Calculated properties

GGA-PBEsol run on (2×1) reconstruction of clean Si(001), band of the symmetric Si-Cl stretch of Cl bonded to Si (mixed with the Ge-Si stretch of Si bonded to three Cl and Ge; one mode per cell) at the reacting site after the step SiHCl3(g) → SiCl3* + H* (at the two atoms of one dimer (bare Ge and bare Ge)), lateral cell size 2.4 nm² (remark: the product may have lower forms) finished: harm. freq. = 502 cm⁻¹
B2GP-PLYP-D3(BJ)//ωB97X-D3(BJ) run on gas-phase dissociative ionization e⁻ + CrCp(OH) → Cr(OH)⁺ + Cp + 2 e⁻ (remark: not checked against measurements) finished: thermochemical reaction threshold ΔE(0 K) = 10.86 eV
HSE06 on r²SCAN geometries run on amorphous oxide with a metal composition of In:Ga:Zn = 3:1:1, O atom (bonded to 1 In and 3 Zn; to 1 In and 2 Zn without the defect; 3.20 Å from the defect) at an O vacancy holding one H (charge -1; as H on metal; the missing O was bonded to 2 In and 2 Zn; nearest metals Zn at 1.7 Å, In at 2.2 Å, Zn at 2.3 Å, In at 2.6 Å and Zn at 3.7 Å) (remark: such values missed their lab check; a learned potential made the glass; it may ionize in a larger cell; metals trap two of the electrons, and in HSE06 such forms are almost never as stable as charge +1) finished: nuclear quadrupole coupling constant C_Q of ¹⁷O = -2.59 MHz
RPBE//r²SCAN+rVV10 run on hydroxylated monoclinic ZrO2(001), with 7.5 bridging OH per nm², after replacing 0.9 OH per nm² by Br, reaction OH(surface) + HBr(g) → Br(surface) + H2O(g), lateral cell area of 1.07 nm² (remark: not checked against measurements) finished: coverage-averaged reaction energy, 0 → this coverage = 0.09 eV
LAK on r²SCAN geometries run on amorphous In-Zn-O with In:Zn = 5:1, O atom (bonded to 3 In and 1 Zn; 1.63 Å from the defect) at an O vacancy holding two H (charge 0; as two H on metals; the missing O was bonded to 3 In; nearest metals In at 1.8 Å, In at 2.2 Å, In at 2.3 Å, In at 3.1 Å and In at 3.3 Å) (remark: such values missed their lab check; a learned potential made the glass; includes a lasting rearrangement of the glass) finished: nuclear quadrupole coupling constant C_Q of ¹⁷O = -2.33 MHz
r²SCAN run on amorphous In-Ga-O with In:Ga = 2:1, Ga atom (bonded to 4 O and 1 H; to 4 O without the defect; 1.76 Å from the defect) at an O vacancy holding two H (charge +2; as one H on metal and a hydroxyl; the missing O was bonded to 2 In and 2 Ga; nearest metals Ga at 1.8 Å, Ga at 1.9 Å, In at 2.7 Å, In at 3.2 Å and Ga at 3.5 Å) (remark: such values missed their lab check; a learned potential made the glass; includes a lasting rearrangement of the glass) finished: ⁷¹Ga C_Q = 14.7 MHz, quadrupole asymmetry parameter η = 0.13
HSE06 on r²SCAN geometries run on amorphous Ga2O3, Ga atom (neighbours O at 1.84, 1.87, 1.95 and 2.31 Å; H at 1.67 Å; nearest metal Ga at 3.15 Å; 1.67 Å from the defect) at an O vacancy holding one H (charge +1; as H on metal; the missing O was bonded to 3 Ga; nearest metals Ga at 1.7 Å, Ga at 2.1 Å, Ga at 2.3 Å, Ga at 3.3 Å and Ga at 3.3 Å) (remark: such values missed their lab check; a learned potential made the glass) finished: ⁷¹Ga C_Q = -22.6 MHz, quadrupole asymmetry parameter η = 0.32
PBEsol on r²SCAN geometries run on Hf (P63/mmc), dissolved Ni (remark: the same calculation in r2SCAN missed its lab check; this route is in doubt) finished: equilibrium activation energy for diffusion by the interstitial mechanism, relative to its most stable site = 1.07 eV
harmonic transition-state theory on rev-vdW-DF2 run on the reaction Ta(Cp)* + H* → Ta* + CpH* on N-terminated ε-TaN(10-11) (remark: this method missed its lab check on barriers; only an estimate, as no saddle converged) finished: log10 of the forward rate constant in site⁻¹ s⁻¹ at 200 °C and unit coverages = -31.4, log10 of the forward rate constant in site⁻¹ s⁻¹ at 300 °C and unit coverages = -23.4, log10 of the forward rate constant in site⁻¹ s⁻¹ at 400 °C and unit coverages = -17.8, lg(k_rev/s⁻¹) at 300 °C, site-normalised, unit coverages = -4.8
DLPNO-CCSD(T)/CBS//B3LYP-D4 plus ωB97M-V/SMD solvation run on aqueous-phase oxidation of Al(OH)2(H2O)-PH2 (a model cluster for AlP) with H2O2 at the Al-P bond, with 3 extra water molecules treated explicitly, 1 mol L⁻¹ etchant, oxidation via a multistep mechanism (remark: this method missed its lab check; includes the metal's uptake of water; the metal may hold too few waters) finished: Gibbs free energy of the reactant complex relative to the separated reactants at 25 °C = -0.8 kJ/mol, ΔG(TS1) vs. separated reactants (H transfer, 25 °C) = 49.3 kJ/mol, G_rel(INT1), separated-reactant reference, intact bond and no new group other than water on the metal, 25 °C = -15.6 kJ/mol, ΔG of TS2 vs. separated reactants (Al–O formation, 25 °C) = -11.3 kJ/mol, ΔG(separated reactants → Int2) at 25 °C, with the bond still intact and a new ligand other than water on the metal = -27.0 kJ/mol, Gibbs free energy of TS3 (2 H transfers) relative to the separated reactants at 25 °C = 3.0 kJ/mol
rev-vdW-DF2 run on the reaction SiClF3* → SiClF2* + F* on Mo/Si-terminated tetragonal MoSi2(110) (remark: DFT didn't follow the whole path) finished: silicon-fluorine distance in the activated complex (bond being broken) = 2.33 angstrom, magnitude of the imaginary frequency at the transition state in the rigid-slab approximation = 152 cm⁻¹, net Bader charge of the adsorbate at the transition state = -0.96 e, zero-point energy contribution to the forward activation barrier = -0.06 eV
HSE06-D3(BJ)//r²SCAN+rVV10 run on bulk MgF2 (P42/mnm), etch reaction MgF2(s) + CH3CN(g) → MgF2(CH3CN)(g) (remark: only r2SCAN+rVV10 has a lab check's verdict) finished: ΔE_rxn per atom removed (overall reaction) = 3.17 eV